Computed values

| Formula | Space group | System | Method | Result |
|---|---|---|---|---|
| Mg2 Ni2 Si3 | C2/m, No. 12 | +1% [100] uniaxial strain | DFT (r2SCAN) | longest distance from Mg to its first shell of neighbours 3.093 Å; mean transverse strain -0.154 % |
| MgNiGaO4 | Imma | +0.5% biaxial strain in the (100) plane | DFT (r2SCAN) | longest distance from Mg to its first shell of neighbours 2.040 Å; strain normal to the (100) plane -0.384 % |
| Mg3 Pt3 Zn2 | Immm, No. 71 | +1% (001) biaxial strain | DFT (r2SCAN) | longest distance from Mg to its first shell of neighbours 2.907 Å; strain normal to the (001) plane -1.112 % |
| Al2 Co6 Mg3 Si1 | Immm, No. 71 | pressurized to 3 GPa | DFT (r2SCAN) | longest distance from Mg to its first shell of neighbours 2.852 Å; change in volume -1.769 % |
| Ca1 Cu4 Mg1 Sb4 Sr2 | C2/m, No. 12 | -0.5% (001) biaxial strain | DFT (r2SCAN) | longest distance from Mg to its first shell of neighbours 3.215 Å; strain normal to the (001) plane 0.291 % |
| Ga1 Mg1 Zn2 | Pmma, No. 51 | +2% [001] uniaxial strain | DFT (r2SCAN) | longest distance from Mg to its first shell of neighbours 3.134 Å; mean transverse strain -0.309 % |
| Mg2AlSbN4 | Pmn21 | -0.75% uniaxial strain along [001] | hybrid DFT (HSE06) | longest distance from Mg to its first shell of neighbours 2.102 Å; mean transverse strain 0.175 % |
| Au2 Ga1 Mg2 | Immm, No. 71 | +2% (010) biaxial strain | DFT (r2SCAN) | longest distance from Mg to its first shell of neighbours 3.633 Å; strain normal to the (010) plane -1.662 % |
| As2 Cd1 Co1 Mg1 O8 | P1, No. 1 | +0.8% (001) biaxial strain | DFT (PBEsol) | longest distance from Mg to its first shell of neighbours 2.147 Å; strain normal to the (001) plane -0.449 % |